DFT results

* a-Si₃N₄ with 4.3 NH₂/nm² and 4.3 NH/nm², reaction N-H* + Ru(EtCp)2 → N-Ru(EtCp)* + EtCpH (Ru(EtCp)2 = bis(ethylcyclopentadienyl)ruthenium) at a full inhibitor layer of 1,2-ethanedithiol (bound by ethanedithiol + NH2* → C2H5S2* + NH3; 3.4 per nm²), less one molecule per cell,, 1.16 nm² cell: rev-vdW-DF2//r2SCAN+rVV10 (remark: not checked against measurements; its edge-sharing tetrahedra may be unusually reactive; one patch of a glass that a learned potential made; the reference layer relaxed to a lower form; the slab has a lower form) reaction energy (from the separated reactants to the adsorbed products) 1.41 eV
* amorphous HfO2 with 6.7 F per nm², reaction F* + HfCl4 → Cl* + HfFCl3 at a full inhibitor layer of aniline (bound by aniline → aniline*; 3.3 per nm²), less one molecule per cell,, 1.19 nm² cell: r2SCAN+rVV10 (remark: not checked against measurements; one patch of a glass that a learned potential made; the slab has a lower form) transition-state energy (relative to the separated reactants) -1.36 eV, activation barrier (from the adsorbed state) 0.01 eV, shift of the transition-state energy by the inhibitor (inhibited less uninhibited surface, each at its best site) -0.23 eV, reaction energy (from the separated reactants to the adsorbed products) -2.31 eV, reaction energy (from the separated reactants to the separated products) -0.11 eV
* clean (110) surface of molybdenum, reaction Ru(EtCp)(dmpd) → C14H19Ru* + H* (by C-H scission; Ru(EtCp)(dmpd) = (2,4-dimethylpentadienyl)(ethylcyclopentadienyl)ruthenium), 1.12 nm² cell, gas at 10 Pa: transition-state theory on r2SCAN+rVV10 (remark: this method missed its lab check on sticking probabilities; a lower path may exist; assumes that the H is carried off; crowded by its periodic images; the adsorbed molecule has a nearly broken bond) log10 of the net rate per site in s⁻¹, ignoring competing reactions (150 °C) 4.1, log10 of the net rate per site in s⁻¹, ignoring competing reactions (250 °C) 4.1, log10 of the net rate per site in s⁻¹, ignoring competing reactions (350 °C) 4.1, log10 of the net rate per site in s⁻¹, ignoring competing reactions (450 °C) 4.1
* clean (110) surface of copper, MoO2Cl2 adsorbed on a full inhibitor layer of butanethiol (bound by BuSH → C4H9S* + ½ H2; 5.6 per nm²), 1.08 nm² cell: r2SCAN+rVV10 (remark: not checked against measurements) molecular adsorption energy (negative if bound) -0.45 eV